- Langmuir–Hinshelwood step acac(a) + HCOOH(a) → Hacac(a) + HCOO(a) over Mo(110), Hacac: acetylacetone (enol), acac: acetylacetonate: harmonic transition-state theory on r2SCAN+rVV10//rev-vdW-DF2 (remark: the same calculation in rev-vdW-DF2 missed its lab check on barriers) log10 of the forward rate constant in s⁻¹ (200 °C, per site at unit coverages) 8.2, log10 of the forward rate constant in s⁻¹ (300 °C, per site at unit coverages) 9.0, log10 of the forward rate constant in s⁻¹ (400 °C, per site at unit coverages) 9.5, log10 of the backward rate constant in s⁻¹ (300 °C, per site at unit coverages) 9.8
- β-Si3N4(0001) surface with OH and NH densities of 6.0 and 6.0 nm⁻², respectively, reaction O-H* + RuCpEt(CO)2 → O-RuEt(CO)2* + CpH (RuCpEt(CO)2 = dicarbonyl(cyclopentadienyl)(ethyl)ruthenium), 1.50 nm² supercell: r2SCAN+rVV10 (remark: the slab has a lower form) Bader charge of the reacting O atom at the transition state -1.46 e, Bader charge of the reacting H atom at the transition state 0.42 e, Bader charge of the reacting Ru atom at the transition state 0.94 e
- In-Ga-O in the amorphous phase (In:Ga at. ratio 3:1), In atom (bonded to 5 O at 2.13 to 2.24 Å), pristine, quenched model 4: LAK on r2SCAN geometries (remark: such values missed their lab check, which had only other elements; a learned potential made the glass) quadrupole coupling C_Q of ¹¹⁵In 209 MHz
- bulk solid phase of HfF4 (C2/c), etch reaction HfF4(s) + 3 CF3COOH(g) → HfF(CF3COO)3(g) + 3 HF(g): rev-vdW-DF2//r2SCAN+rVV10 (remark: only r2SCAN+rVV10 has a lab check's verdict) overall reaction energy per atom removed 2.64 eV
- Cl-covered Ag(111) at a coverage of 3.5 Cl atoms/nm², starting from the clean surface, 0.86 nm² surface cell: r2SCAN+rVV10 (remark: from a provisional projection) mean Cl-Ag ICOHP (added Cl bonded to 3 Ag, in an fcc hollow) -0.94 eV, mean Cl-Ag bond order ICOBI (added Cl bonded to 3 Ag, in an fcc hollow) 0.15
- the gas-phase dissociative electron attachment e⁻ + Mo(CO)4(NH3) → Mo(CO)3(NH3)⁻ + CO: B2GP-PLYP-D3(BJ)//ωB97X-D3(BJ) (remark: not checked against measurements) thermochemical threshold energy at 0 K 0.78 eV
- amorphous In-Ga-Zn-O (In:Ga:Zn = 3:2:1), Zn atom (bonded to 4 O at 1.94 to 2.14 Å), pristine, quenched model 1: LAK on r2SCAN geometries (remark: such values missed their lab check; a learned potential made the glass) quadrupole coupling C_Q of ⁶⁷Zn 31.3 MHz
- pristine TiN (100) facet, O atom (bonded to C and Si, and to Ti of the surface) of intact adsorbed SiMe3(OEt), areal coverage of 0.86 per square nanometer: PBEsol ΔSCF on r2SCAN+rVV10 geometries (remark: its lab check passed, but had no case like this; the hole is probably overscreened in this small cell) core-level O 1s binding energy (from the Fermi level, calibrated to one measured line) 533.91 eV
- wurtzite GaN (P63mc), Ge on N's site, charge 0, spin 1/2, about C1 symmetry, nucleus: Ga with 4 N at 1.93 to 1.95 Å, 5.0 Å from the atom with the most spin: HSE (remark: the isotropic part lacks core polarization) principal ⁶⁹Ga hyperfine value (smallest in size) 21.0 MHz, principal ⁶⁹Ga hyperfine value (middle in size) 21.9 MHz, principal ⁶⁹Ga hyperfine value (largest in size) 31.8 MHz
- cubic InAs (F-43m), B at an interstitial site, chemical potentials referenced to the elemental phases: r2SCAN+rVV10 with HSE06 band edges (remark: a lower state may be missing; not checked against measurements) formation energy with Fermi level in mid gap 3.32 eV, most stable charge with Fermi level in mid gap 1 e
- melt-quenched amorphous InGaZnO4 (quench rate 270 K/ps), Zn atom (bonded to 5 O at 1.97 to 2.28 Å), pristine, quenched model 7: r²SCAN (remark: such values missed their lab check; a learned potential made the glass) quadrupole coupling C_Q of ⁶⁷Zn -15.4 MHz, field-gradient asymmetry η 0.45
- amorphous SiO2 with 4.1 OH/nm², reaction O-H* + MoF6 → O-MoF5* + HF at a full inhibitor layer of trimethoxy(propyl)silane (bound by Si(nPr)(OMe)3 + H* → SiC5H13O2* + CH4O; 2.8 per nm²), cell footprint 1.45 nm², gas pressure set to 10 Pa: transition-state theory on optB88-vdW//r2SCAN+rVV10 (remark: not checked against measurements; one patch of a glass that a learned potential made; the slab has a lower form; with estimated vibrations) log10 of the rate constant of the reaction from the adsorbed state in s⁻¹ (400 °C) -5.2
- amorphous Ga2O3 (a-Ga2O3), O atom (bonded to 3 Ga; 2.99 Å from the defect) at an O vacancy (charge 0; the missing O was bonded to 3 Ga; nearest metals Ga at 1.3 Å, Ga at 1.7 Å, Ga at 2.4 Å, Ga at 3.3 Å and Ga at 3.7 Å): r²SCAN (remark: not checked against measurements; a learned potential made the glass; with the core hole its sign may differ) initial-state O 1s binding-energy shift (relative to its element's mean in the defect-free film) -0.42 eV, initial-state O 1s binding-energy shift (relative to the same atom without the defect) -0.02 eV
- bare Cu(111), tricarbonyl(trimethylenemethane)ruthenium adsorbed on a full inhibitor layer of methanethiol (bound by MeSH → CH3S* + ½ H2; 6.1 per nm²), less one molecule per cell,, 1.48 nm² cell: r2SCAN+rVV10 shortest distance from the molecule's H to an inhibitor's C 2.67 Å, height of the precursor's Ru above the undisturbed layer's top heavy atom 2.4 Å, net Bader charge of the adsorbed molecule -0.03 e
- gas-phase reaction Ru(CO)4(N2) → Ru(CO)4 + N2: ωB97M(2)//PBE0-D3(BJ) (remark: this method missed its lab check) bond dissociation enthalpy at 298 K 37.6 kJ/mol
- Ir (Fm-3m), N atoms randomly occupying interstitial sites, concentration of 5.8 per 100 host sites, no thermal vibrations, isotropic average: PBEsol + Kubo-Greenwood (remark: not checked against measurements) residual resistivity 24.2 μΩ cm, residual resistivity per defect concentration 4.2 μΩ cm per % of sites
- amorphous WO3 with 4.1 OH per nm² (a model of tungsten's native oxide), reaction O-H* + MoO2Cl2 → O-MoO2Cl* + HCl at a full inhibitor layer of butanethiol (bound by BuSH + OH* → C4H9S* + H2O; 4.1 per nm²), less one molecule per cell,, 1.46 nm² cell: HSE06-D3(BJ)//r2SCAN+rVV10 (remark: not checked against measurements; one patch of a glass that a learned potential made) transition-state energy (relative to the separated reactants) 0.17 eV, activation barrier (from the adsorbed state) 1.21 eV, shift of the transition-state energy by the inhibitor (inhibited less uninhibited surface, each at its best site) 0.49 eV, reaction energy (from the separated reactants to the adsorbed products) -1.15 eV, reaction energy (from the separated reactants to the separated products) -0.70 eV
- Ga-Zn-O in the amorphous phase (Ga:Zn at. ratio 5:1), Ga atom (bonded to 5 O; 3.43 Å from the defect) at an O vacancy holding one H (charge +1; as H on metal; the missing O was bonded to 3 Ga; nearest metals Ga at 1.8 Å, Ga at 2.0 Å, Ga at 2.0 Å, Zn at 3.2 Å and Ga at 3.4 Å): LAK on r2SCAN geometries (remark: such values missed their lab check; a learned potential made the glass; includes a lasting rearrangement of the glass; the sign means little, as η is near 1) quadrupole coupling C_Q of ⁷¹Ga -20.8 MHz
- electron-attachment-induced cleavage of vapor-phase IrO2Br into neutral IrOBr and the atomic oxygen anion: r2SCAN-D4//ωB97X-D3(BJ) (remark: not checked against measurements) thermochemical threshold energy at 0 K 3.85 eV
- reaction MoH2(g) → MoH(g) + H(g): PBE0-D3(BJ)//ωB97X-D3(BJ) (remark: not checked against measurements) bond dissociation energy at 0 K 2.30 eV
- heavily Zr-doped ZnO (P6₃mc) at a doping level of 5.9×10²⁰ cm⁻³ (1.39% of Zn replaced), periodic dopants in charge state q = 0, undoped lattice parameters from r2SCAN, w/o SOC: LAK on r2SCAN geometries (remark: not checked against measurements) mean energy of the Zr d level in the conduction band (above the valence band edge) 4.09 eV, bottom of the Zr d level in the conduction band (above the valence band edge) 3.96 eV, top of the Zr d level in the conduction band (above the valence band edge) 4.17 eV, filling of the Zr d level in the conduction band 0.0 %, share on Zr of the Zr d level in the conduction band 62 %
- CH2CHCH adsorbed on the Al/Ni-terminated NiAl(110) surface: RPBE//rev-vdW-DF2 (remark: the same calculation in rev-vdW-DF2 missed its lab check) formation energy (against CH4(g) and H2(g)) 4.54 eV
- pair of neutral Kr and W atoms in vacuum, lowest electronic state found, relative to the separated-atom limit: scalar-relativistic PBE0 (remark: not checked against measurements; lacks spin-orbit coupling, which matters here) interaction energy (3 Å apart) 0.141 eV, interaction energy (3.25 Å apart) 0.059 eV
- reaction BiI3(g) + e⁻ → BiI2⁻(g) + I(g): PBE0-D3(BJ)//ωB97X-D3(BJ) (remark: not checked against measurements) thermochemical threshold energy at 0 K -0.57 eV